First-principles data

gas-phase reaction Al(CH3CH(CH2)CH3)2Cl → AlH(CH3CH(CH2)CH3)Cl + CH3C(CH2)CH3
functional: RPBE//PBE0-D3(BJ)
remark: the same calculation in ωB97M-V missed its lab check
reaction enthalpy ΔrH at T = 298 K: 71.8 kJ mol⁻¹

gas-phase reaction CH3C(CH2)NH2 → CH3CCH + NH3
functional: r²SCAN-D4//PBE0-D3(BJ)
remark: not checked against measurements
reaction enthalpy ΔrH at T = 298 K: 146.3 kJ mol⁻¹

gas-phase reaction BH3 + H2O → BH2(OH) + H2
functional: CCSD(T)//PBE0-D3(BJ)
reaction enthalpy ΔHr at T = 298 K: -132.6 kJ mol⁻¹

gas-phase reaction SiMe3(NMe2) + NH3 → SiMe3(NH2) + HNMe2
functional: CCSD(T)//PBE0-D3(BJ)
remark: not checked against measurements
reaction enthalpy ΔHr at T = 298 K: 2.4 kJ mol⁻¹

gas-phase abstraction reaction of GaF3 with CH3 to give GaF2 and CH3F
functional: r²SCAN-D4//ωB97X-D3(BJ)
enthalpy change of the reaction at 298 K: 56.2 kJ mol⁻¹

gas-phase reaction Nb(OtBu)5 → Nb(OH)(OtBu)4 + Me2C=CH2
functional: ωB97M-V//PBE0-D3(BJ)
remark: not checked against measurements
reaction enthalpy ΔHr at T = 298 K: 62.9 kJ mol⁻¹
reaction Gibbs energy, ΔrG, at T = 298 K and p = 1 bar: 5 kJ mol⁻¹
reaction Gibbs energy, ΔrG, at T = 500 K and p = 1 bar: -37 kJ mol⁻¹
reaction Gibbs energy, ΔrG, at T = 700 K and p = 1 bar: -78 kJ mol⁻¹

gas-phase reaction ZnMe(iPr) → ZnHMe + propene
functional: ωB97M(2)//PBE0-D3(BJ)
remark: not checked against measurements
reaction enthalpy ΔHr at T = 298 K: 84.6 kJ mol⁻¹

gas-phase reaction Zr(N(CH3)2)4 + HOSiH2OSiH2OH → Zr(OSiH2OSiH2OH)(N(CH3)2)3 + HN(CH3)2, second reactant: a molecular model of a pair of neighbouring silanols; surface modeled: silica
functional: r²SCAN-D4//ωB97X-D3(BJ)
remark: not checked against measurements; a species has a lower, rearranged form
enthalpy change of the reaction at 298 K: -120.1 kJ mol⁻¹

gas-phase reaction AlCl2(OMe) → AlHCl2 + HCHO
functional: ωB97M(2)//PBE0-D3(BJ)
remark: not checked against measurements
reaction enthalpy ΔHr at T = 298 K: 209.4 kJ mol⁻¹

protolytic elimination of CH4 from AlH(CH3)2 + HI to form AlH(CH3)I in the gas phase
functional: PW6B95-D3(BJ)//ωB97X-D3(BJ)
enthalpy change of the reaction at 298 K: -160.3 kJ mol⁻¹

the gas-phase reaction PH2Et → PH3 + C2H4
functional: ωB97M(2)//PBE0-D3(BJ)
remark: not checked against measurements
reaction enthalpy ΔHr at T = 298 K: 102.7 kJ mol⁻¹

the gas-phase reaction Hf(MeCp)(OtBu)3 → Hf(MeCp)(OH)(OtBu)2 + Me2C=CH2
functional: r²SCAN-D4//PBE0-D3(BJ)
remark: not checked against measurements
reaction enthalpy ΔHr at T = 298 K: 75.6 kJ mol⁻¹

gas-phase reaction Ti(N(CH3)2)4 → Ti(N(CH3)2)3 + N(CH3)2
functional: CCSD(T)//PBE0-D3(BJ)
remark: not checked against measurements
reaction enthalpy ΔrH at T = 298 K: 350.7 kJ mol⁻¹

the gas-phase reaction Hf(CH3O)3Cp + B(OH)(OSiH3)2 → Hf(OB(OSiH3)2)(CH3O)3 + CpH, second reactant: a molecular model of boron's hydroxyl; surface modeled: silica
functional: PBE0-D3(BJ)//ωB97X-D3(BJ)
remark: not checked against measurements
enthalpy change of the reaction at 298 K: 0.9 kJ mol⁻¹

the gas-phase reaction Al(CH3CH(CH3)O)(CH3)2 + B(OH)(OSiH3)2 → Al(OB(OSiH3)2)(CH3)2 + CH3CH(CH3)OH, second reactant: a molecular model of boron's hydroxyl; surface modeled: silica
functional: ωB97M-V//ωB97X-D3(BJ)
remark: not checked against measurements; the pair has a much lower bound form, so the molecule may stay on the site instead; the new group bends back onto the metal, which a surface may not allow
enthalpy change of the reaction at 298 K: -13.3 kJ mol⁻¹
reaction free energy ΔG at 100 °C and 1 bar: -6.9 kJ mol⁻¹
reaction free energy ΔG at 200 °C and 1 bar: -5.8 kJ mol⁻¹
reaction free energy ΔG at 300 °C and 1 bar: -4.7 kJ mol⁻¹
reaction free energy ΔG at 400 °C and 1 bar: -3.7 kJ mol⁻¹

the gas-phase reaction Ga(tBu)Cl2 → GaHCl2 + Me2C=CH2
functional: CCSD(T)//PBE0-D3(BJ)
remark: not checked against measurements
reaction enthalpy ΔHr at T = 298 K: 102.9 kJ mol⁻¹

homogeneous gas reaction MoO2Br2 + NH3 → MoO(NH2)(OH)Br2 (addition route)
functional: PW6B95-D3(BJ)//ωB97X-D3(BJ)
remark: not checked against measurements
enthalpy change of the reaction at 298 K: 23.8 kJ mol⁻¹

gas-phase ligand exchange between RuF5 and Zn(C2H5)2 to form Ru(C2H5)F4 and Zn(C2H5)F
functional: PW6B95-D3(BJ)//ωB97X-D3(BJ)
remark: not checked against measurements
enthalpy change of the reaction at 298 K: -245.9 kJ mol⁻¹

the gas-phase ligand exchange Co(CH2CHCH2)(CO)3 + AlCl3 → CoCl(CO)3 + Al(CH2CHCH2)Cl2
functional: PBE0-D3(BJ)//ωB97X-D3(BJ)
remark: not checked against measurements
enthalpy change of the reaction at 298 K: 66.7 kJ mol⁻¹

gas-phase reaction As(OtBu)3 → As(OH)(OtBu)2 + Me2C=CH2
functional: ωB97M(2)//PBE0-D3(BJ)
remark: not checked against measurements
reaction enthalpy ΔHr at T = 298 K: 60.0 kJ mol⁻¹

gas-phase reaction SiH3(OEt) → SiH4 + MeCHO
functional: PBE0-D3(BJ)
remark: not checked against measurements
reaction enthalpy ΔHr at T = 298 K: 147.7 kJ mol⁻¹
entropy change of the reaction at 298 K and 1 bar: 142 J/(mol K)

the gas-phase reaction Si(NMe2)4 + NH3 → Si(NH2)(NMe2)3 + HNMe2
functional: PBE0-D3(BJ)
remark: not checked against measurements
reaction enthalpy ΔHr at T = 298 K: 7.1 kJ mol⁻¹
entropy change of the reaction at 298 K and 1 bar: 45 J/(mol K)

the gas-phase reaction NH3 + Si(CH3)(OSiH3)3 → CH4 + Si(NH2)(OSiH3)3, second reactant: a molecular model of a methyl; surface modeled: a low-k organosilicate
functional: ωB97M-V//ωB97X-D3(BJ)
remark: not checked against measurements
enthalpy change of the reaction at 298 K: -62.2 kJ mol⁻¹
reaction free energy ΔG at 100 °C and 1 bar: -65.1 kJ mol⁻¹
reaction free energy ΔG at 200 °C and 1 bar: -65.6 kJ mol⁻¹
reaction free energy ΔG at 300 °C and 1 bar: -66.1 kJ mol⁻¹
reaction free energy ΔG at 400 °C and 1 bar: -66.5 kJ mol⁻¹

the gas-phase oxidative addition Ir(acac)(cod) + HI → IrH(acac)(cod)I, acac: acetylacetonate, cod: 1,5-cyclooctadiene
functional: r²SCAN-D4//ωB97X-D3(BJ)
remark: the same calculation in ωB97M-V missed its lab check on transition metals' reaction enthalpies
enthalpy change of the reaction at 298 K: -94.7 kJ mol⁻¹